Computed values

With r²SCAN, we obtain for copper aluminate in Fd-3m (remark: doubtful: the cell's symmetry or starting geometry may have kept it from a lower structure) a formation energy per atom of -2.5 eV per atom. In experiments on it, the formation enthalpy is -1823 kJ/mol (298 K). With r²SCAN, we obtain for HfTa3Nb2C3 (hafnium tantalum niobium carbide) in P3m1 a cell volume per atom of 14 A^3/atom. Calculations on In2Al4N3As3 in P3m1 (on the lattice of In2Al4N3P3) with HSE yield a calculated electronic band gap of 0.0 eV. With GGA-PBEsol, we obtain for HgSiSe in Pmn21 (remark: doubtful) a crystal density of 7.792 g/cm3. With OFR2, we obtain for the Ca-Pd-Rh compound Ca2PdRh in Fm-3m a formation energy per atom of -0.4 eV per atom. With GGA-PBEsol, we obtain for SrCa2PbTe2Se2 in P2/m a hole effective mass (harmonic mean over directions) of 0.472 m0, a Hill shear modulus of 25.67 GPa, a Young's modulus E in the Hill approximation of 64.51 GPa, an ω_max(Γ) of the simulation cell of 223.8 cm⁻¹, an enthalpy of mixing ΔH_mix from the P2/m end members SrCa2PbTe4 and SrCa2PbSe4 of 50.89 meV atom⁻¹ and a ν_H of 0.256. With HSE, we obtain for the Y-Rh-Cu compound Y2Rh2Cu in Immm a formation energy per atom of -0.8 eV per atom. With r2SCAN+D3(BJ), we obtain for Ga2PbBr6 (gallium lead bromide) in R3 (-4.5% biaxial strain in the (0001) plane) (remark: without LO-TO splitting) a highest-frequency Γ mode without LO–TO splitting of 314 cm⁻¹. With DD-RSH-CAM, we obtain for PbCd2S3 (lead cadmium sulfide) in Imm2 a calculated electronic band gap of 2.8 eV. With DFT-LDA, we obtain for Ba4Tl3InAs4 (barium thallium indium arsenide) in Cm (remark: doubtful: it includes the strain energy of another functional's geometry) a formation energy per atom of -0.8 eV per atom. With r²SCAN, we obtain for Hf3TiCN3 in Amm2 a near-Fermi-level density of states (DOS, window half-width ≈ 0.2 eV) of 0.298 states/eV per atom. Calculations on Ti2Zr3WC3 (titanium zirconium tungsten carbide) in P3m1 with PET-OMAD-S (machine-learned potential) yield a c44 of 30.70 GPa, a ν_H of 0.321, a longitudinal acoustic velocity (polycrystalline average) of 5.384 km/s, a transverse acoustic velocity v_T in polycrystalline form of 2.766 km/s and a θ_D from the mean sound velocity of 377.2 K. Calculations on TiNBr in R-3m (-1% uniaxial strain along [11-20]) with HSE06+D3(BJ) (remark: without LO-TO splitting) yield a highest-frequency Γ mode without LO–TO splitting of 678 cm⁻¹. With r2SCAN+D3(BJ)-ATM, we obtain for La3O4At in P4/mmm a minimum optical phonon frequency ω_min at the Γ point (imaginary modes negative) of 39.01 cm⁻¹, a direction-averaged optical dielectric constant of 4.637, a static refractive index n(0) averaged over directions of 2.153 and an optical anisotropy Δn (n_e − n_o) of -0.168. With r2SCAN+D3(BJ), we obtain for In2Ga6Se7S in P3m1 a formation energy per atom of -0.7 eV per atom. Calculations on lithium tetraiodoaluminate in I-4 with HSE yield a cell volume per atom of 43 A^3/atom. With GGA-PBEsol, we obtain for CsLuS2 (cesium lutetium sulfide) in P63/mmc a cell volume per atom of 27 A^3/atom. With r²SCAN, we obtain for MgCuTeF in P4/nmm a calculated smallest direct gap of 0.641 eV. Calculations on K2GaCoO4 (potassium gallium cobalt oxide) in Pm (on the lattice of K2AuCoO4) with HSE yield a nearest-neighbor distance averaged over all atoms of 2.062 angstrom and an average Ga-site bond length (4 nearest neighbors) of 1.909 angstrom. With GGA-PBEsol, we obtain for In2Pb in C2/m a crystal density of 8.881 g/cm3, a nearest-neighbor distance averaged over all atoms of 3.301 angstrom, a unit cell dimension a of 10.59 angstrom, a lattice parameter b of 4.673 angstrom, a lattice parameter c of 6.888 angstrom and a cell angle beta (conventional cell) of 106.6 deg. With DFT-LDA, we obtain for CS2 in R-3c (at 2 GPa) a cell volume per atom of 20 A^3/atom. Calculations on ordered Ba0.5Sr0.5O in P4/mmm with SevenNet-l3i5 (machine-learned potential) yield a cell volume per atom of 20 A^3/atom. Calculations on Sc2In2GaN5 in C2/m with r²SCAN yield a calculated electronic band gap of 1.9 eV. With r2SCAN+rVV10, we obtain for Al4HfZrN4 (aluminum hafnium zirconium nitride) in P2/m a cell volume per atom of 11 A^3/atom.